| Compound | Symmetry | Case | Functional | E(2+/0) - E_VBM [eV] | E(0/2-) - E_VBM [eV] |
|---|---|---|---|---|---|
| cubic Y2O3 | Ia-3 | H interstitial defect paired with a H interstitial defect | r²SCAN | 2.31 | 3.06 |